Q: What does transition-state theory on rev-vdW-DF2//r2SCAN+rVV10 give for the etch step (*Si)Ge(OH)3 → *Si(OH) + Ge(OH)2(g) (Ge(OH)2 leaving) on Si(111), with one H on each top Si atom (1.15 nm² cell) (remark: r2SCAN+rVV10 missed its lab check on barriers)?
A: The log10 of the rate constant of crossing the barrier in s⁻¹ (25 °C) is -2.9, the log10 of the rate constant of crossing the barrier in s⁻¹ (250 °C) is 3.6 and the log10 of the rate constant of crossing the barrier in s⁻¹ (600 °C) is 7.1.

Task: estimate the transition-state theory on ωB97M-V//r2SCAN+rVV10 result for the reaction N-H* + HfCl4 → N-HfCl3* + HCl (first ligand exchange) on (101)-oriented SiO$_{2}$ in the α-cristobalite phase with a surface NH$_{2}$ concentration of 4.9/nm² (1.63 nm² cell) (remark: r2SCAN+rVV10 missed its lab check on barriers; the products lie above the transition state; the surface is metastable, as it has a lower form).
Answer: log10 of the rate constant of crossing the barrier in s⁻¹ (from the adsorbed state, 100 °C) -3.6, log10 of the rate constant of crossing the barrier in s⁻¹ (from the adsorbed state, 200 °C) -0.3, log10 of the rate constant of crossing the barrier in s⁻¹ (from the adsorbed state, 300 °C) 1.9 and log10 of the rate constant of crossing the barrier in s⁻¹ (from the adsorbed state, 400 °C) 3.4